Computed values

aluminum nitride (AlN), hafnium–beryllium defect pair (Hf_{Al}–Be_{Al}), charge 0, atom: Be with 4 N at 1.79 to 1.91 Å, part of the defect by r2SCAN ΔSCF (remark: such values missed their lab check, which had only other elements) => Be 1s core-level shift with respect to Be_Al in the -1 charge state 0.63 eV
SiH2CH3 on Ni/Si-terminated NiSi(111) with 1.9 dmap nm⁻² preadsorbed, 1.54 nm² cell, dmap: 1-dimethylamino-2-propoxide by r2SCAN+rVV10//rev-vdW-DF2 (remark: the same calculation in rev-vdW-DF2 missed its lab check on clean surfaces; the layer has a lower arrangement that the search missed) => ΔEf (vs. CH4(g), SiH4(g), H2(g)) -0.70 eV
otherwise clean InN(11-20), reaction CH3* + H* → CH4(g) (recombinative desorption) at two bonded surface atoms (In-CH3 and N-H), 1.40 nm² cell by r2SCAN+rVV10 (remark: the saddle covers only a later part of the step; the surface rearranged as it relaxed) => d(C–H) at the TS (bond formed) 1.39 Å, d(In–C) at the TS (bond cleaved) 3.67 Å, d(N–H) at the TS (bond cleaved) 1.36 Å, lower limit of the transition-state imaginary frequency 1437 cm-1
4H-silicon carbide in P63mc, palladium substitutional on silicon, 4H polytype, charge -1, spin 3/2, on the hexagonal site of Si, about C3v symmetry, nucleus: Si with 4 C at 1.87 to 1.89 Å, 6.18 Å from the atom with the most spin, mean of 3 alike by hybrid DFT (HSE06) => spin-up minus spin-down electron count in the atom's Voronoi cell 0.004 electrons, p-projected spin magnetization within the atom's PAW sphere 0.002 electrons
tetragonal ditungsten nitride (W2N) in I41/amd, unsupported (001) film with a thickness of 0.79 nm, made, 12-atomic-layer film, top and bottom W-terminated, cut placed 0.14 Å above the next N layer, 300 K, current along whichever in-plane ⟨100⟩ axis conducts more by PBEsol on rescaled r2SCAN geometries (remark: not checked against measurements) => ballistic conductance per unit width at E − EF = -0.2 eV 8.31 G₀/nm, ballistic conductance per unit width at E − EF = -0.1 eV 8.53 G₀/nm, ballistic conductance per unit width at E − EF = +0.1 eV 7.76 G₀/nm, ballistic conductance per unit width at E − EF = +0.2 eV 7.67 G₀/nm
Cl substituting for Cu at the coincidence interface of Al-terminated θ-CuAl2(001) with Ta-terminated WC-type TaN(0001), one solute atom per 1.08 nm², matched at 3:15 surface cells, rotated by 15°, TaN strained by 0.1% and -3.7% by RPBE (remark: the same calculation in r2SCAN missed its lab check; an idealized interface, with no sites tried inside the TaN; a lower, rearranged form isn't counted; may depend strongly on the coverage; the conductor would break within itself first; the fracture surfaces are metastable) => Rice-Wang change in cleavage work per impurity atom (negative when embrittling), impurity left on the CuAl2 side of the cleaved interface -1.87 eV
gallium nitride (GaN), beryllium–cadmium defect pair (Be_{i}–Cd_{Ga}), charge +1, atom: Cd with 4 N at 2.17 to 2.30 Å, part of the defect by PBEsol ΔSCF on r2SCAN geometries (remark: such values missed their lab check, which had only other elements) => Cd 3d core-level shift with respect to Cd_Ga in the -1 charge state 1.02 eV
monoclinic HfO2 in P21/c, In on Hf's site next to interstitial H, net spin 1 μB at charge -1 and 0 μB at charge -2, in a metastable form at charge -1 by hybrid DFT (HSE06) (remark: one charge is never the lowest (negative U); the pair isn't bound at some charges; the host also self-traps holes; such values missed their lab check) => full width at half maximum of the emission band at 0 K for hole capture at charge -2 0.55 eV